{"formula": "α-cristobalite SiO2 cut along the (101) plane and hydroxylated to 4.9 Q³ Si–OH groups per nm²", "case": "etch step (*NH)SiF(CH3)2 + HF(g) → *NH2 + SiF2(CH3)2(g) (HF breaking the last Si-N back bond), 1.63 nm² surface cell", "xc": "r2SCAN+rVV10", "length of the newly formed N–H bond in the product [Å]": 1.01}